First-principles data

When a two-atom system of uncharged H and Zr in free space (lowest-lying state found, rV(r)/(Z_1Z_2) in atomic units) is calculated with scalar-relativistic r2SCAN (remark: not checked against measurements; r2SCAN's free Zr atom has a configuration that isn't the lowest in CCSD(T)), the screening function (0.9 Å apart) is 0.0226, the screening function (1 Å apart) is 0.0149, the screening function (1.1 Å apart) is 0.00898, the screening function (1.2 Å apart) is 0.00431, the screening function (1.3 Å apart) is 0.000535 and the screening function (1.4 Å apart) is -0.00243.
When a two-atom system of uncharged Na and Bi in free space (lowest-lying state found, rV(r)/(Z_1Z_2) in atomic units) is calculated with scalar-relativistic r2SCAN (remark: not checked against measurements; lacks spin-orbit coupling, which matters here), the screening function (1.5 Å apart) is 0.00192, the screening function (1.6 Å apart) is 0.00144, the screening function (1.8 Å apart) is 0.000804, the screening function (2 Å apart) is 0.000414, the screening function (2.2 Å apart) is 0.000141 and the screening function (2.4 Å apart) is -4.92e-05.
When a two-atom system of uncharged K and Sr in free space (lowest-lying state found, rV(r)/(Z_1Z_2) in atomic units) is calculated with scalar-relativistic r2SCAN (remark: not checked against measurements), the screening function (0.6 Å apart) is 0.0444, the screening function (0.7 Å apart) is 0.0327, the screening function (0.8 Å apart) is 0.0246, the screening function (0.9 Å apart) is 0.0184, the screening function (1 Å apart) is 0.0137 and the screening function (1.1 Å apart) is 0.0105.
We ran scalar-relativistic r2SCAN on a two-atom system of uncharged Sc and Zr in free space (lowest-lying state found, rV(r)/(Z_1Z_2) in atomic units) (remark: not checked against measurements; r2SCAN's free Zr atom has a configuration that isn't the lowest in CCSD(T)) and found that its screening function (1.5 Å apart) is 0.00146, its screening function (1.6 Å apart) is 0.000848, its screening function (1.8 Å apart) is 0.000139, its screening function (2 Å apart) is -0.000163 and its screening function (2.2 Å apart) is -0.000277.
We ran scalar-relativistic r2SCAN on a two-atom system of uncharged Mo and Bi in free space (lowest-lying state found, rV(r)/(Z_1Z_2) in atomic units) (remark: not checked against measurements; lacks spin-orbit coupling, which matters here) and found that its screening function (2 Å apart) is 0.000132, its screening function (2.2 Å apart) is -3.57e-06 and its screening function (2.4 Å apart) is -6.51e-05.
When an isolated pair of neutral Cu and Y atoms (lowest electronic state found, the interaction energy over the bare nuclei's repulsion) is calculated with scalar-relativistic r2SCAN (remark: not checked against measurements), the screening function (0.6 Å apart) is 0.0372, the screening function (0.7 Å apart) is 0.0237, the screening function (0.8 Å apart) is 0.0153, the screening function (0.9 Å apart) is 0.0102, the screening function (1 Å apart) is 0.00694 and the screening function (1.1 Å apart) is 0.00477.
We ran scalar-relativistic r2SCAN on a two-atom system of uncharged H and Zn in free space (lowest-lying state found, rV(r)/(Z_1Z_2) in atomic units) (remark: not checked against measurements) and found that its screening function (0.05 Å apart) is 0.685, its screening function (0.07 Å apart) is 0.604, its screening function (0.1 Å apart) is 0.508, its screening function (0.125 Å apart) is 0.446, its screening function (0.15 Å apart) is 0.393 and its screening function (0.2 Å apart) is 0.306.
When a two-atom system of uncharged Fe and Cd in free space (lowest-lying state found, rV(r)/(Z_1Z_2) in atomic units) is calculated with scalar-relativistic r2SCAN (remark: not checked against measurements), the screening function (1.3 Å apart) is 0.00296, the screening function (1.4 Å apart) is 0.00212, the screening function (1.5 Å apart) is 0.00150, the screening function (1.6 Å apart) is 0.00104, the screening function (1.8 Å apart) is 0.000465 and the screening function (2 Å apart) is 0.000169.
We ran scalar-relativistic r2SCAN on a two-atom system of uncharged V and Cs in free space (lowest-lying state found, rV(r)/(Z_1Z_2) in atomic units) (remark: not checked against measurements; r2SCAN's free V atom has a configuration that isn't the lowest in CCSD(T)) and found that its screening function (2.8 Å apart) is -6.37e-05.
When a two-atom system of uncharged Ne and Xe in free space (lowest-lying state found, rV(r)/(Z_1Z_2) in atomic units) is calculated with scalar-relativistic r2SCAN (remark: this method missed its lab check on noble gases' repulsion below 80 eV), the screening function (0.5 Å apart) is 0.0675, the screening function (0.6 Å apart) is 0.0473, the screening function (0.7 Å apart) is 0.0345, the screening function (0.8 Å apart) is 0.0248, the screening function (0.9 Å apart) is 0.0175 and the screening function (1 Å apart) is 0.0123.
When a two-atom system of uncharged V and Ba in free space (lowest-lying state found, rV(r)/(Z_1Z_2) in atomic units) is calculated with scalar-relativistic r2SCAN (remark: not checked against measurements), the screening function (0.3 Å apart) is 0.130, the screening function (0.35 Å apart) is 0.103, the screening function (0.4 Å apart) is 0.0828, the screening function (0.45 Å apart) is 0.0673, the screening function (0.5 Å apart) is 0.0541 and the screening function (0.6 Å apart) is 0.0351.
When an isolated pair of neutral K and Ba atoms (lowest electronic state found, the interaction energy over the bare nuclei's repulsion) is calculated with scalar-relativistic r2SCAN (remark: not checked against measurements), the screening function (0.6 Å apart) is 0.0403, the screening function (0.7 Å apart) is 0.0285, the screening function (0.8 Å apart) is 0.0211, the screening function (0.9 Å apart) is 0.0161, the screening function (1 Å apart) is 0.0124 and the screening function (1.1 Å apart) is 0.00948.
When the Cu + Cu system (two neutral atoms in free space) (lowest-lying state found, rV(r)/(Z_1Z_2) in atomic units) is calculated with scalar-relativistic r2SCAN (remark: not checked against measurements), the screening function (2 Å apart) is -0.000334.
When a two-atom system of uncharged Sn and Cs in free space (lowest-lying state found, rV(r)/(Z_1Z_2) in atomic units) is calculated with scalar-relativistic r2SCAN (remark: not checked against measurements), the screening function (2.4 Å apart) is 9.33e-05, the screening function (2.6 Å apart) is 1.44e-05, the screening function (2.8 Å apart) is -5.51e-05 and the screening function (3 Å apart) is -0.000101.
When a two-atom system of uncharged Ca and Fe in free space (lowest-lying state found, rV(r)/(Z_1Z_2) in atomic units) is calculated with scalar-relativistic r2SCAN (remark: not checked against measurements), the screening function (0.5 Å apart) is 0.0661, the screening function (0.6 Å apart) is 0.0425, the screening function (0.7 Å apart) is 0.0267, the screening function (0.8 Å apart) is 0.0173, the screening function (0.9 Å apart) is 0.0115 and the screening function (1 Å apart) is 0.00782.
We ran scalar-relativistic r2SCAN on a two-atom system of uncharged Ne and Rb in free space (lowest-lying state found, rV(r)/(Z_1Z_2) in atomic units) (remark: not checked against measurements) and found that its screening function (0.2 Å apart) is 0.268, its screening function (0.25 Å apart) is 0.212, its screening function (0.3 Å apart) is 0.167, its screening function (0.35 Å apart) is 0.133, its screening function (0.4 Å apart) is 0.107 and its screening function (0.45 Å apart) is 0.0879.